Simulation summary

crystal & symmetry & system & functional & remark & result \\
\hline
monoclinic Ga$_2$O$_3$ & - & iron-on-gallium substitution, energetically preferred configuration in each charge state & DFT-HSE06 & the supercell may bias an open shell's anisotropy; not checked against measurements & ∂E^f/∂ε$_{biax}$, (001) plane, tensile ε > 0, q = -1, E$_F$ = VBM -95 meV/%; dE_f/dε (uniaxial stress ∥ [100], tensile ε > 0, q = -1, E$_F$ = E$_{VBM}$) -14 meV/% \\
theta-Al$_2$O$_3$ & - & fluorine-vacancy pair (F$_\text{O}$–v$_\text{O}$), energetically preferred configuration in each charge state & DD-r2SCAN & the supercell may bias an open shell's anisotropy; not checked against measurements & biaxial strain coefficient of the formation energy, (001) plane, tensile strain positive, charge state q = 0 49 meV/%; ∂E$_{form}$/∂ε for [100] uniaxial loading with free lateral relaxation, tensile strain positive, charge 0 -14 meV/% \\
rocksalt MgO & - & vacancy-vacancy pair (v$_\text{Mg}$–v$_\text{Mg}$), energetically preferred configuration in each charge state & HSEsol & the pair may not be bound; the supercell may bias an open shell's anisotropy; not checked against measurements & minimum dE_f/dε over defect orientations for biaxial tensile strain in the (001) plane, q = -3, E$_F$ at the VBM -157 meV/%; maximum dE_f/dε over defect orientations for biaxial tensile strain in the (001) plane, q = -3, E$_F$ at the VBM -145 meV/%; minimum ∂E$_{form}$/∂ε over orientations, uniaxial tension along [110] with lateral relaxation, charge state -3, Fermi level at E$_v$ -91 meV/%; upper limit over orientations of the formation energy vs. tensile strain slope, uniaxial stress along [110], charge -3, Fermi energy at the valence band edge -43 meV/% \\
sinoite (Si$_2$N$_2$O) & - & zinc-on-silicon substitution, energetically preferred configuration in each charge state & DFT-HSE06 & the supercell may bias an open shell's anisotropy; not checked against measurements & biaxial strain coefficient of the formation energy, (001) plane, tensile strain positive, charge state q = 0 -129 meV/%; ∂E$_{form}$/∂ε for [100] uniaxial loading with free lateral relaxation, tensile strain positive, charge 0 -79 meV/% \\
bixbyite In2O3 & Ia-3 & interstitial F, in its lowest form at each charge & DFT-HSE06 & the same atoms are lower as another defect; the supercell may bias an open shell's anisotropy; not checked against measurements & minimum dE_f/dε over defect orientations for biaxial tensile strain in the (001) plane, q = +1, E$_F$ at the VBM -184 meV/%; maximum dE_f/dε over defect orientations for biaxial tensile strain in the (001) plane, q = +1, E$_F$ at the VBM -31 meV/%; minimum ∂E$_{form}$/∂ε over orientations, uniaxial tension along [110] with lateral relaxation, charge state +1, Fermi level at E$_v$ -79 meV/%; upper limit over orientations of the formation energy vs. tensile strain slope, uniaxial stress along [110], charge +1, Fermi energy at the valence band edge 7 meV/% \\
monoclinic InGaZnO$_4$ & P2/m & fluorine-fluorine pair (F$_\text{O}$–F$_\text{i}$), ordered cations, ground-state configuration in each charge state & HSEsol & the supercell may bias an open shell's anisotropy; not checked against measurements & ∂E^f/∂ε$_{biax}$, (001) plane, tensile ε > 0, q = +2, E$_F$ = VBM -92 meV/%; dE_f/dε (uniaxial stress ∥ [100], tensile ε > 0, q = +2, E$_F$ = E$_{VBM}$) -47 meV/% \\
baddeleyite (ZrO$_2$) & - & carbon-vacancy pair (C$_\text{O}$–v$_\text{O}$), energetically preferred configuration in each charge state & DD-r2SCAN & the supercell may bias an open shell's anisotropy; not checked against measurements & ∂E^f/∂ε$_{biax}$, (001) plane, tensile ε > 0, q = -1, E$_F$ = VBM -81 meV/%; dE_f/dε (uniaxial stress ∥ [100], tensile ε > 0, q = -1, E$_F$ = E$_{VBM}$) -86 meV/% \\
A-La$_2$O$_3$ & - & lanthanum vacancy defect, energetically preferred configuration in each charge state & DFT-HSE06 & not checked against measurements & ∂E^f/∂ε$_{biax}$, (001) plane, tensile ε > 0, q = -3, E$_F$ = VBM -171 meV/%; minimum ∂E$_{form}$/∂ε over orientations, uniaxial tension along [100] with lateral relaxation, charge state -3, Fermi level at E$_v$ -30 meV/%; upper limit over orientations of the formation energy vs. tensile strain slope, uniaxial stress along [100], charge -3, Fermi energy at the valence band edge -29 meV/% \\
m-HfO$_2$ & - & vacancy-vacancy pair (v$_\text{O}$–v$_\text{O}$), energetically preferred configuration in each charge state & DD-r2SCAN & the supercell may bias an open shell's anisotropy; not checked against measurements & ∂E^f/∂ε$_{biax}$, (001) plane, tensile ε > 0, q = -1, E$_F$ = VBM -18 meV/%; dE_f/dε (uniaxial stress ∥ [100], tensile ε > 0, q = -1, E$_F$ = E$_{VBM}$) -63 meV/% \\
β-Si3N4 & P63/m & O on N's site next to a vacancy of N, in its lowest form at each charge & DFT-r2SCAN & the supercell may bias an open shell's anisotropy; not checked against measurements & ∂E^f/∂ε$_{biax}$, (001) plane, tensile ε > 0, q = -1, E$_F$ = VBM 136 meV/%; minimum ∂E$_{form}$/∂ε over orientations, uniaxial tension along [100] with lateral relaxation, charge state -1, Fermi level at E$_v$ -13 meV/%; upper limit over orientations of the formation energy vs. tensile strain slope, uniaxial stress along [100], charge -1, Fermi energy at the valence band edge 126 meV/% \\
α-quartz SiO$_2$ & - & oxygen self-interstitial, energetically preferred configuration in each charge state & DFT-r2SCAN & the supercell may bias an open shell's anisotropy; not checked against measurements & ∂E^f/∂ε$_{biax}$, (001) plane, tensile ε > 0, q = -1, E$_F$ = VBM -30 meV/%; minimum ∂E$_{form}$/∂ε over orientations, uniaxial tension along [100] with lateral relaxation, charge state -1, Fermi level at E$_v$ -35 meV/%; upper limit over orientations of the formation energy vs. tensile strain slope, uniaxial stress along [100], charge -1, Fermi energy at the valence band edge 14 meV/% \\
rutile SnO2 & P42/mnm & In on Sn's site, in its lowest form at each charge & HSEsol & the supercell may bias an open shell's anisotropy; not checked against measurements & ∂E^f/∂ε$_{biax}$, (001) plane, tensile ε > 0, q = +1, E$_F$ = VBM -92 meV/%; dE_f/dε (uniaxial stress ∥ [100], tensile ε > 0, q = +1, E$_F$ = E$_{VBM}$) -18 meV/% \\